1. β-phase Si₃N₄(0001) covered by 6.0 OH and 6.0 NH per nm², reaction N-H* + Ru(EtCp)(NC4H4) → N-Ru(EtCp)* + pyrrole (Ru(EtCp)(NC4H4) = (ethylcyclopentadienyl)(pyrrolyl)ruthenium), 1.50 nm² supercell, gas pressure 10 Pa: transition-state theory on ωB97M-V//r2SCAN+rVV10 (remark: r2SCAN+rVV10 missed its lab check on sticking probabilities; a higher saddle may lie on the way; other bonds change too; the saddle may be that of another motion; the slab has a lower form; with estimated vibrations) log10 of the net rate per site in s⁻¹, ignoring competing reactions (150 °C) -9.3, log10 of the net rate per site in s⁻¹, ignoring competing reactions (250 °C) -6.8, log10 of the net rate per site in s⁻¹, ignoring competing reactions (350 °C) -5.3, log10 of the net rate per site in s⁻¹, ignoring competing reactions (450 °C) -4.4
2. atomic F adsorbed on Co(0001), with a full layer of H in fcc hollows, coverage 1.19 per nm², reacted: HF (with H from the surface, unbound): rev-vdW-DF2 (remark: not checked against measurements; other products may be lower) reactive adsorption energy from the gas (negative if exothermic) -3.65 eV
3. clean Cu(111), reaction Hf(NMe2)4 → C8H23HfN4* + H* (by C-H scission; Hf(NMe2)4 = tetrakis(dimethylamido)hafnium) at a full inhibitor layer of 1-hexyne (bound by BuCCH → C6H9* + ½ H2; 6.1 per nm²), A = 1.48 nm² per cell: rev-vdW-DF2//r2SCAN+rVV10 (remark: not checked against measurements; a surface atom is drawn up, over an unknown barrier; from a constrained structure, not a true saddle) transition-state energy (relative to the separated reactants) 4.31 eV, activation barrier (from the adsorbed state) 4.71 eV
4. AlTaNi₂ (Fm-3m), r2SCAN-optimized geometry: PBEsol + Boltzmann transport with a constant mean free path (remark: the same calculation in r2SCAN missed its lab check; the lattice has imaginary phonons at 295 K in one or more functionals) ordinary weak-field Hall coefficient at 295 K (negative if electron-like) 2.77 ×10⁻¹⁰ m³/C
5. CH₂CHCC* → CHCHCC* + H* on Mo(111): harmonic transition-state theory on optB88-vdW//rev-vdW-DF2 (remark: the same calculation in rev-vdW-DF2 missed its lab check on barriers) log10 of the forward rate constant in s⁻¹ (200 °C) 7.0, log10 of the forward rate constant in s⁻¹ (300 °C) 8.0, log10 of the forward rate constant in s⁻¹ (400 °C) 8.7, log10 of the backward rate constant in s⁻¹ (300 °C, per site at unit coverages) 5.0
6. gaseous C3F3, name: trifluoropropargyl radical: PBE0-D3(BJ)//ωB97X-D3(BJ) adiabatic ionization energy 8.17 eV
7. InGaZnO₄ with an amorphous structure, O atom (bonded to 1 In, 1 Ga and 1 Zn at 1.81 to 2.10 Å), pristine, quenched model 7: r²SCAN (remark: such values missed their lab check; a learned potential made the glass; the sign means little, as η is near 1) quadrupole coupling C_Q of ¹⁷O -3.22 MHz, field-gradient asymmetry η 0.93
8. 2H-tungsten diselenide, interstitial H atom complexed with an interstitial H atom (Hᵢ–Hᵢ), 2H polytype, at the measured lattice, charge 0, Ci but nearly C2h symmetry, local vibrational mode: the 4th highest of 5, mainly a rattling of the whole H2 molecule: r²SCAN share of the mode's kinetic energy (on one of the defect's two H) 0.49, share of the mode's kinetic energy (on the other of the defect's two H) 0.48, angle of the motion from the c axis (for one of the defect's two H) 90 degrees
9. hydrogen interstitial (H_i) in a-In-Ga-Zn-O with In:Ga:Zn = 1:2:1, 171-atom supercell, sample 3, E_F at the CBM, referenced to ½H₂: HSE (remark: a learned potential made the glass; not checked against measurements; includes a lasting rearrangement of the glass) formation energy at the most stable site (charge -1, as a hydroxyl beside two trapped electrons) 0.46 eV
10. Ge-doped 3C-SiC (F-43m) with 6.25% of the C sites substituted (3.0×10²¹ cm⁻³), neutral dopants on a regular lattice, r2SCAN cell of the dopant-free crystal, SOC off: LAK on r2SCAN geometries (remark: not checked against measurements) number of free carriers per dopant in the host's bands 0.00
11. Ni solute at the fcc Rh Σ5 (001) twist grain boundary, 0.72 nm² per solute atom: r²SCAN (remark: this method missed its lab check) segregation energy from a substitutional site in bulk Rh (negative if bound) (most stable site) -0.15 eV
12. Si(110) slab with H atoms on the remaining surface sites, band of the bend of SiH bonded to two Cl and Si (the lower in wavenumber of 2 such; one mode per cell) at the reacting site after the step SiHCl3(g) → SiHCl2* + Cl* (at two bonded surface atoms (bare Si and bare Si)), in-plane cell area of 1.3 nm²: rev-vdW-DF2 (remark: the product may have lower forms) harmonic wavenumber 722 cm-1